Calculated properties

When a (0001)-oriented surface of Sb$_2$SeBr (R$\bar{3}$m, #166) is calculated with r2SCAN+D4, the surface energy is 0.12 J/m^2.
We ran r²SCAN on a (0001)-oriented surface of CuZr$_2$N$_3$ (R3m, #160) (remark: may be polar) and found that its surface energy is 1.68 J/m^2.
When a (110)-oriented surface of MnGa$_3$As$_4$ (P$\bar{4}$3m, #215) is calculated with r²SCAN, the surface energy is 0.70 J/m^2.
When the (010) surface of LaTaON2 (I212121) is calculated with r2SCAN+rVV10, the surface energy is 1.72 J/m^2.
We ran r²SCAN on the (2-1-16) surface of CsMg(BF4)3 (R-3) and found that its surface energy is 0.15 J/m^2.
When a (010)-oriented surface of BaSb$_2$Te$_4$ (P2$_1$/c, #14) is calculated with r²SCAN (remark: perhaps lowered by a distortion), the surface energy is 0.27 J/m^2.
We ran r²SCAN on a (201)-oriented surface of V$_6$InSn (Pm$\bar{3}$, #200) and found that its surface energy is 2.01 J/m^2.
When a (101)-oriented surface of Fe$_2$Ge (Pbcm, #57) is calculated with r²SCAN (remark: perhaps lowered by a distortion), the surface energy is 1.20 J/m^2.
We ran PBEsol on a (110)-oriented surface of VFe (I4/mcm, #140) and found that its surface energy is 2.68 J/m^2.
When a (021)-oriented surface of BaCu$_2$O$_4$ (Cmmm, #65) is calculated with r²SCAN, the surface energy is 0.39 J/m^2.
When a (112)-oriented surface of BaLa$_2$Se$_4$ (I$\bar{4}$2d, #122) is calculated with r²SCAN, the surface energy is 0.63 J/m^2.
We ran r2SCAN+rVV10 on a (010)-oriented surface of Ca$_2$SnS$_4$ (Pbam, #55) and found that its surface energy is 0.72 J/m^2.
We ran r²SCAN on a (110)-oriented surface of Sc$_6$Ni$_8$Ru$_8$Si$_7$ (Fm$\bar{3}$m, #225) (no spin) and found that its surface energy is 2.10 J/m^2.
When a (100)-oriented surface of CdFeO$_3$ (Pnma, #62) is calculated with r²SCAN, the surface energy is 0.89 J/m^2.
When a (110)-oriented surface of KBe$_5$Al$_4$B$_{11}$O$_{28}$ (P2, #3) is calculated with r²SCAN, the surface energy is 1.36 J/m^2.
We ran r2SCAN+rVV10 on a (111)-oriented surface of LiZnIn$_3$Bi$_4$ (P$\bar{4}$3m, #215) and found that its surface energy is 0.55 J/m^2.
We ran r2SCAN+D4 on a (101)-oriented surface of chalcopyrite ZnGeSb$_2$ and found that its surface energy is 0.71 J/m^2.
We ran r²SCAN on a (110)-oriented surface of SnNbO$_3$F (Pna2$_1$, #33) and found that its surface energy is 0.58 J/m^2.
We ran r²SCAN on a (101)-oriented surface of NbMoMnB$_2$ (P4/mbm, #127) and found that its surface energy is 2.96 J/m^2.
We ran r2SCAN+U on the (11-20) surface of FeSc2AlO6 (P31m) and found that its surface energy is 1.24 J/m^2.
When a (001)-oriented surface of TlNi$_2$Te$_2$ (I4/mmm, #139) is calculated with r²SCAN, the surface energy is 0.25 J/m^2.
When the (31-1) surface of Th2C2Sb (C2/c) is calculated with r²SCAN, the surface energy is 0.76 J/m^2.
When a (40$\bar{1}$)-oriented surface of VSI (C2/m, #12) is calculated with r2SCAN+rVV10, the surface energy is 0.28 J/m^2.
When the (001) surface of Ni4PdPt (Amm2) is calculated with r²SCAN, the surface energy is 1.95 J/m^2.
We ran PBEsol on the (301) surface of TaPtAs (Pnma) and found that its surface energy is 1.19 J/m^2.
When a (103)-oriented surface of Cd$_2$TeS (I$\bar{4}$2d, #122) is calculated with r2SCAN+rVV10, the surface energy is 0.56 J/m^2.
When a (241)-oriented surface of Fe$_7$Al (C2/m, #12) is calculated with r²SCAN, the surface energy is 2.37 J/m^2.
We ran r²SCAN on a (11$\bar{2}$0)-oriented surface of K$_5$BaNb$_6$O$_{18}$ (P$\bar{3}$m1, #164) and found that its surface energy is 1.08 J/m^2.
We ran r²SCAN on a (010)-oriented surface of Mo$_5$O$_{14}$Cl$_2$ (Cm, #8) and found that its surface energy is 0.02 J/m^2.
When a (10$\bar{1}$1)-oriented surface of Na$_2$SiH$_6$ (P$\bar{3}$m1, #164) is calculated with r²SCAN, the surface energy is 0.25 J/m^2.
We ran r²SCAN on a (110)-oriented surface of ClF$_6$ (Im$\bar{3}$m, #229) (another cut) and found that its surface energy is 0.03 J/m^2.
We ran r²SCAN on a (211)-oriented surface of FeBe$_2$ (Fd$\bar{3}$m, #227) and found that its surface energy is 2.98 J/m^2.